{"formula": "amorphous indium-zinc oxide (1:2 In:Zn)", "case": "H atom (of a hydroxyl; nearest O at 0.962 and 2.61 Å; its O has Zn at 1.93 Å (which has 4 O), Zn at 2.00 Å (5 O)) at interstitial H (charge -1; as a hydroxyl; nearest metals Zn at 2.4 Å, Zn at 2.5 Å, In at 2.9 Å, Zn at 3.0 Å and In at 3.1 Å)", "xc": "r²SCAN", "remark": "such values missed their lab check, which had only other elements; a learned potential made the glass; it may ionize in a larger cell; metals trap two of the electrons, and in HSE06 such forms are almost never as stable as charge +1; includes a lasting rearrangement of the glass", "²H NMR quadrupolar coupling parameter C_Q [MHz]": 0.319, "electric field gradient asymmetry parameter": 0.02}
{"formula": "tetragonal Ta4N5", "sg": "I4/m", "case": "Be interstitial defect (Be_i)", "xc": "RPBE on r2SCAN geometries", "remark": "not checked against measurements", "Be defect formation energy (reference: elemental bulk Be) [eV]": 0.98}